Task: estimate the r2SCAN meta-GGA result for RhPdGa2 [C2/m, #12].
Answer: elastic constant C46 -3.7 GPa

Q: What does r2SCAN meta-GGA give for Sc4NiRu2In [R-3m, #166]?
A: The EFG tensor eigenvalue V_zz for Ni is 1.67 ×10²¹ V/m², the electric field gradient asymmetry η at the nickel nucleus is 0.00, the magnitude of e²qQ/h at the Ni site is 6.55 MHz, the highest Ni NQR frequency is 3.27 MHz, the EFG tensor eigenvalue V_zz for Ru is -1.00 ×10²¹ V/m² and the electric field gradient asymmetry η at the ruthenium nucleus is 0.00.

Q: What does r2SCAN+rVV10 shifted to the HSE06 gap give for C6H5Cu2N5 [P21/c, #14]?
A: The refractive index in the long-wavelength limit is 1.97, the ε_∞ is 3.88, the index of refraction at 589 nm is 2.08, the birefringence Δn at long wavelengths is 0.330, the Δn at 589 nm is 0.383 and the Abbe number (ν_d) is 9.5.

Q: What does r2SCAN meta-GGA give for Hf4NiSi [P4/mcc, #124]?
A: The PDOS(E_F) of hafnium 5d orbitals per eV per atom of Hf is 0.86, the PDOS(E_F) of nickel 3d orbitals per eV per atom of Ni is 0.24 and the PDOS(E_F) of silicon 3p orbitals per eV per atom of Si is 0.14.

Q: What does r2SCAN meta-GGA give for DyVB4 [Pbam, #55]?
A: The unscreened intraband plasma energy is 1.92 eV, the minimum principal-axis bare plasma energy ħω_p,min is 1.49 eV, the lowest volume plasmon energy E_p is 20.13 eV, the solar absorptance α_s (opaque) is 50 %, the visible light transmittance of a 10 nm film is 26 % and the hyperbolic spectral bandwidth Δ(ħω) is 0.00 eV.

Task: estimate the r2SCAN+rVV10 result for Y6Bi3SbSe2 [C2/m].
Answer: PDOS(E_F) of yttrium 4d orbitals per eV per atom of Y 0.51, PDOS(E_F) of bismuth 6s orbitals per eV per atom of Bi 0.003, PDOS(E_F) of bismuth 6p orbitals per eV per atom of Bi 0.10, PDOS(E_F) of antimony 5s orbitals per eV per atom of Sb 0.005, PDOS(E_F) of antimony 5p orbitals per eV per atom of Sb 0.085 and PDOS(E_F) of selenium 4p orbitals per eV per atom of Se 0.050

Q: What does r2SCAN meta-GGA give for Ag2Au8Zn [C2/m, #12]?
A: The atomic volume is 17.2 Å^3/atom.

Task: estimate the r2SCAN+rVV10 result for NaTlSrCl6 [P-31c, #163].
Answer: average Na Bader charge 0.89 e, average Tl Bader charge 1.41 e, average Sr Bader charge 1.64 e and average Cl Bader charge -0.66 e

Q: What does r2SCAN meta-GGA give for Hf2PtZn [Amm2, #38]?
A: The interband ε_2 at 3 eV is 10 and the interband ε_2 at 5 eV is 10.

Task: estimate the r2SCAN meta-GGA result for Sr2Cu3Zn5 [P-4m2, #115].
Answer: interband ε_2 at 0.5 eV 90, interband ε_2 at 0.75 eV 60, interband ε_2 at 1 eV 45, interband ε_2 at 1.25 eV 31, interband ε_2 at 1.5 eV 23 and interband ε_2 at 2 eV 11

Q: What does r2SCAN meta-GGA give for Ag6ReF12 [R-3, #148]?
A: The atomic volume is 15.4 Å^3/atom.

Q: What does r2SCAN meta-GGA give for Sc3MoC3 [Cmcm, #63]?
A: The resistivity–mean free path product along the worst axis is 31.9 ×10⁻¹⁶ Ω m².

In the lab, ScTe (hexagonal, P63/mmc) shows a density of 5.65 g/cm³ (298 K).
Q: What does r2SCAN meta-GGA give for ScTe [P63/mmc, #194]?
A: The modulus of rigidity is 34.2 GPa, the E is 87.9 GPa, the Poisson's coefficient ν is 0.29, the density ρ is 5.64 g/cm³, the inverse volume compressibility is 68.3 GPa and the universal elastic anisotropy (A_U) is 1.2.

Q: What does r2SCAN meta-GGA give for Ca5MgIn4 [P4/mmm, #123]?
A: The reflectivity (450 nm) is 57 %, the reflectivity (550 nm) is 58 %, the reflectivity (633 nm) is 60 % and the reflectivity (650 nm) is 61 %.

Q: What does r2SCAN+U give for FeO [C2/c, #15]?
A: The electron effective mass at 14° from the a axis is 0.33 m₀, the electron effective mass along b is 0.34 m₀ and the effective electron mass at 14° to the ab-plane normal is 0.35 m₀.

Task: estimate the r2SCAN meta-GGA result for LaNiCuZn [R3m].
Answer: mean Bader atomic volume of lanthanum 23.5 Å³, mean Bader atomic volume of nickel 17.4 Å³, mean Bader atomic volume of copper 17.2 Å³ and mean Bader atomic volume of zinc 16.5 Å³

Q: What does r2SCAN meta-GGA give for CuGe3P4 [Pmn21]?
A: The formation energy from the elements is -0.05 eV per atom.

Q: What does r2SCAN+rVV10 give for (NH4)(N3) [Pmna, #53]?
A: The mean Bader atomic volume of nitrogen is 14.8 Å³ and the mean Bader atomic volume of hydrogen is 2.6 Å³.

Task: estimate the r2SCAN meta-GGA result for Pr2Zn6Ge3 [P-62m].
Answer: unscreened plasma frequency 1.75 eV, √⟨v_F²⟩ 4.17 ×10⁵ m/s, figure of merit ρ_0λ 73.3 ×10⁻¹⁶ Ω m², ħω_p,min 1.60 eV, ħω_p (max) 2.02 eV and product of resistivity and electron mean free path along the most favourable axis 59.1 ×10⁻¹⁶ Ω m²

Q: What does r2SCAN meta-GGA give for MgIrZn2 [I4/mmm, #139]?
A: The modulus of rigidity is 53.7 GPa, the E is 143 GPa, the Poisson's coefficient ν is 0.33, the density ρ is 10.1 g/cm³, the inverse volume compressibility is 137 GPa and the universal elastic anisotropy (A_U) is 2.2.

Q: What does r2SCAN meta-GGA give for the 99Ru nuclear gamma resonance (NGR) spectrum of La8RuGa2 [C2/m, #12]?
A: The Ru isomer shift δ (vs. Ru metal) is 0.15 mm/s, the ruthenium nuclear quadrupole coupling e²Qq is 0.69 mm/s, the EFG tensor eigenvalue V_zz for Ru is 8.84 ×10²¹ V/m² and the electric field gradient asymmetry η at the ruthenium nucleus is 0.31.

Q: What does HSE06 hybrid DFT give for CaTi3(BO3)4 [C2, #5]?
A: The computed band gap is 1.57 eV.

Task: estimate the HSE06 hybrid DFT result for RaFeOsO6 [P312, #149].
Answer: computed band gap 1.31 eV

Q: What does r2SCAN meta-GGA give for Pd6GaBi [P4/mmm]?
A: The resistivity–mean free path product along the worst axis is 42.0 ×10⁻¹⁶ Ω m².